According to r2SCAN+rVV10, harmonic, PdSbAs (Pmn2<sub>1</sub>) has a single-axis r.m.s. atomic displacement √⟨u²⟩ of Sb at T = 298 K (r2SCAN with van der Waals correction) of 0.082 angstrom.